DFT results

When Ta4Mn5CoAl2 [Amm2] is calculated with DFT-r2SCAN, the largest local moment is 2.55 Bohr magnetons, the saturation magnetic polarisation Js is 0.21 T, the magnitude of the spin polarisation of the Fermi-level density of states is 7 % and the energy change from FM to the most stable non-FM ordering is -80 meV per magnetic atom. When SrSc2O2 [P4/nmm] is calculated with DFT-r2SCAN (remark: the magnetic order is undecided), the largest local moment is 0.10 Bohr magnetons, the saturation magnetic polarisation Js is 0.03 T and the magnitude of the spin polarisation of the Fermi-level density of states is 6 %.